First-principles data

crystal; symmetry; case; method; share of the lattice thermal conductivity that is tunnelling between modes at 300 K by the Boltzmann equation in a learned potential [%]; share of the heat-carrying phonons' scattering that is by four-phonon collisions at 300 K by the Boltzmann equation in a learned potential [%]; free path beyond which half of the heat is carried at 300 K by the Boltzmann equation in a learned potential [nm]; lattice thermal conductivity along a at 300 K by the Boltzmann equation in a learned potential [W/(m K)]; lattice thermal conductivity along b at 300 K by the Boltzmann equation in a learned potential [W/(m K)]; lattice thermal conductivity along c at 300 K by the Boltzmann equation in a learned potential [W/(m K)]
Ca2As2O7; P41212; temperature: 300; Boltzmann equation in PET-MAD, on a structure that the potential relaxed and DFT didn't; 21.09; 10.9; 23.6; 2.67; 2.67; 2.51
TlCuCdSiS4; P31; temperature: 300; Boltzmann equation in PET-MAD, on a structure that the potential relaxed and DFT didn't; 24.90; 12.1; 37.8; 0.65; 0.65; 0.75
Na3VO4; Pmn21; temperature: 300; Boltzmann equation in PET-MAD, on a structure that the potential relaxed and DFT didn't; 14.03; 19.2; 18.0; 3.57; 2.54; 3.73
Cr2MoO6; P42/mnm; temperature: 300; Boltzmann equation in PET-OMat, on a structure that the potential relaxed and DFT didn't; 1.55; 2.4; 85.8; 23.97; 23.97; 31.20
trigonal SrSb₂O₆; P3̄1m, trigonal; temperature: 300; Boltzmann equation in PET-MAD, on a structure that the potential relaxed and DFT didn't; 2.43; 4.4; 37.8; 13.53; 13.53; 4.93
triclinic NiHfGe₂O₇; P1, triclinic; temperature: 300; Boltzmann equation in PET-OMat, on a structure that the potential relaxed and DFT didn't; 5.51; 6.4; 35.0; 4.39; 6.16; 4.50
tetragonal ZnAl₂GeSb₄; I4̄, tetragonal; temperature: 300; Boltzmann equation in PET-MAD, on a structure that the potential relaxed and DFT didn't; 0.19; 14.4; 937.2; 33.34; 33.34; 31.00
tetragonal Zn₂SiO₄; I4̄2d, tetragonal; temperature: 300; Boltzmann equation in PET-MAD, on a structure that the potential relaxed and DFT didn't; 2.32; 5.6; 69.9; 10.96; 10.96; 11.87
MgGeTeO6; P42nm; temperature: 300; Boltzmann equation in PET-MAD, on a structure that the potential relaxed and DFT didn't; 1.35; 3.0; 89.8; 22.10; 22.10; 26.31
Cs7KPb7SnO12; R3; temperature: 300; Boltzmann equation in PET-MAD, on a structure that the potential relaxed and DFT didn't; 29.34; 9.7; 22.5; 0.73; 0.73; 0.69
orthorhombic LiCaN; Pna2₁, orthorhombic; temperature: 300; Boltzmann equation in PET-MAD, on a structure that the potential relaxed and DFT didn't; 27.29; 8.7; 14.7; 1.71; 2.86; 2.50
Be3PoTe2; I-4m2; temperature: 300; Boltzmann equation in PET-MAD, on a structure that the potential relaxed and DFT didn't; 0.22; 11.1; 190.3; 43.00; 43.00; 26.50